Computed values

When the electron-induced dipolar dissociation of gaseous RhF₄ into F⁻ and RhF₃⁺ is calculated with ωB97M-V//ωB97X-D3(BJ) (remark: not checked against measurements; a ground state's spin is unsure), the thermochemical threshold Eth(0 K) is 10.84 eV.

When interstitial N in tetragonal PbTiO3 (P4mm) is calculated with DFT-HSE06 (remark: a lower state may be missing; this method missed its lab check on levels), the ZPL (h⁺ capture at q = -1) is 1.62 eV, the relaxation energy for hole capture in charge state -1 is 0.90 eV, the average phonon energy ⟨ħω⟩ for hole trapping at a defect of charge -1 is 74 meV, the lower-bound Huang-Rhys factor for capture of a hole by the defect with charge -1 is 12.2, the classical NMP hole-capture barrier (initial charge state -1) is 0.14 eV and the free-to-bound emission peak (radiative hole capture, initial q = -1) is 0.71 eV.

When the elementary step H₂O* + * → OH* + H* on RuAl(100) with Al termination is calculated with rev-vdW-DF2 (remark: this method missed its lab check), the activation barrier relative to the adsorbed reactant is 0.37 eV and the energy of the activated complex relative to the reactant in the gas phase is -0.23 eV.

We ran PBEsol (partly with r2SCAN force constants) + T-matrix and Boltzmann transport on Te on a lattice site (Te_{C}) in carbon (C) (#227) (net charge -1 e, 1 unpaired e⁻, Te relaxed away from the ideal site, free-carrier scattering not included) (remark: the same calculation in r2SCAN missed its lab check on dopants that give free carriers; leaves out scattering by the defect's spin or reorientation; from a small supercell, whose images affect the defect strongly) and found that its phonon thermal conductivity at 300 K and a defect density of 1 × 10¹⁷ cm⁻³ is 2270 W/(m K), its lattice component of the thermal conductivity at 300 K with 1 × 10¹⁸ defects per cm³ is 2000 W/(m K), its phonon contribution to the thermal conductivity at 300 K with 1 × 10¹⁹ defects per cm³ is 1120 W/(m K) and its lattice thermal conductivity at 300 K for a defect concentration of 1 × 10²⁰ cm⁻³ is 316 W/(m K).

We ran DFT-r2SCAN on a Ga atom (with a share of the trapped electrons; neighbours O at 1.88, 1.89 and 1.94 Å; nearest metal Zn at 2.75 Å; 1.46 Å from the defect) at an O vacancy (charge 0; the missing O was bonded to 2 In, 1 Ga and 1 Zn; nearest metals Ga at 1.5 Å, In at 1.9 Å, Zn at 2.0 Å, In at 2.6 Å and Ga at 3.0 Å) in amorphous 3:1:2 indium-gallium-zinc oxide (remark: a learned potential made the glass) and found that its Δns in the atomic sphere relative to the same atom without the defect is 0.10.

When EtI adsorbed on α-cristobalite SiO2(101) with 2.4 OSiMe3 and 2.4 OH per nm² (molecular adsorbate, areal density 0.61 nm⁻²) is calculated with rev-vdW-DF2//r2SCAN+rVV10 (remark: not checked against measurements; one of several forms of this termination), the ΔE_ads (negative means binding) is -0.41 eV.

When Rh (Fm-3m) (in tension along [110], other stresses relaxed) is calculated with DFT-r2SCAN, the E_strain at tensile strain ε = 1% is 1.7 meV/atom, the E_strain at tensile strain ε = 2.5% is 10.4 meV/atom, the E_strain at tensile strain ε = 5% is 37.4 meV/atom, the E_strain at tensile strain ε = 7.5% is 74.2 meV/atom, the E_strain at tensile strain ε = 8.8% is 94.2 meV/atom and the E_strain at tensile strain ε = 10% is 114.3 meV/atom.

We ran ωB97X-D3(BJ) on gaseous PtO2⁻ (doublet, anion of: platinum dioxide) and found that its zero-point vibrational energy (ZPVE) is 0.120 eV.

We ran scalar-relativistic MP2 on an isolated pair of neutral Mg and As atoms (lowest electronic state found, relative to the separate atoms) (remark: not checked against measurements) and found that its pair potential V(r) at r = 1.2 Å is 30.61 eV, its pair potential V(r) at r = 1.3 Å is 21.65 eV, its pair potential V(r) at r = 1.4 Å is 15.44 eV, its pair potential V(r) at r = 1.5 Å is 11.02 eV, its pair potential V(r) at r = 1.6 Å is 7.528 eV and its pair potential V(r) at r = 1.8 Å is 3.069 eV.

We ran transition-state theory on rev-vdW-DF2//r2SCAN+rVV10 on the reaction SiMe2(NMe2)2 → SiMe2(NMe2)* + NMe2* (with further changes of bonds; SiMe2(NMe2)2 = bis(dimethylamino)dimethylsilane) on bare TiSi₂ (C54) (001) (at a gas pressure of 10 Pa, in a 1.57 nm² simulation cell) (remark: this method missed its lab check on sticking probabilities; a lower path may exist; other bonds change too; the product can fall back, so it assumes a further step that takes 1 s; the slab has a lower form) and found that its log10 of the site-normalized net reaction rate in s⁻¹ at 150 °C, with competing channels neglected is 4.2, its log10 of the site-normalized net reaction rate in s⁻¹ at 250 °C, with competing channels neglected is 1.8, its log10 of the site-normalized net reaction rate in s⁻¹ at 350 °C, with competing channels neglected is -0.9 and its log10 of the site-normalized net reaction rate in s⁻¹ at 450 °C, with competing channels neglected is -2.9.

We ran ωB97X-D3(BJ) on an intermediate complex in the gas-phase conversion of RhCl(CO)₂ and Si₂Cl₆ into Rh(SiCl₃)(CO)₂ and SiCl₄ (multiplicity 1, with Rh–Cl (breaking) and Rh–Si (forming) as its only reacting bonds) and found that its entropy minus the summed entropies of the isolated reactants, all at 1 bar and 298 K is -182.4 J/(mol K), its additional inter-reactant Rh–Cl bond distance is 3.14 angstrom, its Mayer bond order of the additional Rh–Cl bond between the two reactants is 0.13, its additional inter-reactant Rh–Si bond distance is 2.26 angstrom, its Mayer bond order of the additional Rh–Si bond between the two reactants is 0.96 and its net charge of the first reactant fragment from Hirshfeld population analysis is 0.12 e.

We ran rev-vdW-DF2 on an antiparallel bilayer of CdI2-type ZnCl2 on H-MoTe2 sliding from AbA BaC to AbA CbA stacking (stacking written from the bottom layer up, anion sites capitalized, lattice mismatch fully accommodated by strain) (remark: not checked against measurements) and found that its lattice parameter is 3.532 angstrom, its change in the electrostatic potential jump, upper minus lower vacuum is 8.3 mV and its switchable 2D polarisation (half the magnitude of the change in vertical dipole per unit area) is 0.037 pC/m.